## O6Sb2SnSr (#146)
PBEsol results
remark: doubtful
ne − no: -0.073

## rhombohedral barium titanium oxide
r2SCAN results
remark: doubtful: two programs disagree under PBEsol
ne − no: -0.110
experiment: BaTiO3 (tetragonal, P4mm): size of the birefringence = 0.072 (single crystal, at 546.1 nm)